Calculated properties

- Ca6AuAg (I4/mmm), neutral Ca vacancy (13-fold site), 32-atom cell: r²SCAN+SOC density of states within about 0.4 eV of the Fermi level 0.841 states/eV per atom
- strontium lanthanum aluminum oxide (SrLa2AlO) (#123), neutral Sr antisite on the Al site, 30-atom cell: MVS density of states within about 0.4 eV of the Fermi level 0.648 states/eV per atom
- ordered Ge1.75Si0.25C (#156), neutral Si antisite on the Ge site (site 5 of 7), 36-atom cell, from the pure elements: r²SCAN defect formation energy -0.52 eV
- cobalt distannide (#140), (100) slab, 12.6 Å film: LDA density of states within about 0.2 eV of the Fermi level 0.681 states/eV per atom
- gold indium bismuth antimonide (Au2In2BiSb) (#115), neutral In monovacancy (site 2 of 2), 24-atom cell: LDA density of states within about 0.4 eV of the Fermi level 0.411 states/eV per atom
- Ca4YIn5 intermetallic (#123): HSE calculated band gap 0.00 eV
- Mg4IrCu2 intermetallic (#166), (0001) slab, 7.0 Å film: r²SCAN work function 3.30 eV
- molybdenum ruthenium silicide (MoRu3Si2) (#123): r²SCAN lattice constant a 2.869 Å, lattice constant c 9.515 Å
- CaZn4Al2 intermetallic (#139), (101) slab, 12.3 Å film: r²SCAN surface energy 0.87 J/m²
- α-BaHfP2O8: HSE (remark: doubtful) hole mass (harmonic mean over directions) 2.584 m_e
- zirconium palladium arsenide (ZrPd5As) (#123), neutral As monovacancy, 28-atom cell: r²SCAN+D3(BJ) density of states within about 0.4 eV of the Fermi level 0.242 states/eV per atom
- ordered W0.5Mo0.5AsBr (#156): DSH calculated widest gap near the Fermi level 0.936 eV, calculated gap between filled and empty levels 0.936 eV